Computed values

* hexagonal zirconium triiodide (ZrI3) in P63/mcm, no. 193: r2SCAN+D4 R(633 nm) 14 %, solar absorptivity of a planar surface 75 %
* YB5C in P4mm, wavelength: 633, thickness: 10: PBEsol R(633 nm) 47 %, plasmonic figure of merit −ε′/ε″ at 633 nm 0.49, CIELAB lightness 70, a* 5, b* value 12, chroma C* 13
* MgRh6P4 in P-6m2, wavelength: 633, thickness: 10: r2SCAN R(633 nm) 49 %, plasmonic figure of merit −ε′/ε″ at 633 nm 0.00, CIELAB lightness 73, a* 3, b* value -1, chroma C* 3
* rhombohedral zirconium monochloride (ZrCl) in R-3m, no. 166: r2SCAN+D4 R(633 nm) 32 %, solar absorptivity of a planar surface 65 %
* tetragonal CaGe2Ni2 in I4/mmm, no. 139: r2SCAN R(633 nm) 44 %, daylight transmittance at a film thickness of 10 nm 45 %, reflectance contrast between polarisations at 633 nm 8 points
* rhombohedral ordered Hf0.5Ti0.5Cl in R3m, no. 160, wavelength: 633, thickness: 10: r2SCAN R(633 nm) 34 %, plasmonic figure of merit −ε′/ε″ at 633 nm 0.00, CIELAB lightness 69, a* -9, b* value 0.00, chroma C* 9
* SrAs in P-62m, wavelength: 633, thickness: 10: PBEsol R(633 nm) 35 %, plasmonic figure of merit −ε′/ε″ at 633 nm 0.00, CIELAB lightness 67, a* 0.00, b* value -7, chroma C* 7
* monoclinic ordered Hf0.5Zr0.5Br2Cl in C2/m, no. 12, wavelength: 633, thickness: 10: r2SCAN+rVV10 R(633 nm) 36 %, plasmonic figure of merit −ε′/ε″ at 633 nm 0.00, CIELAB lightness 54, a* 20, b* value 28, chroma C* 35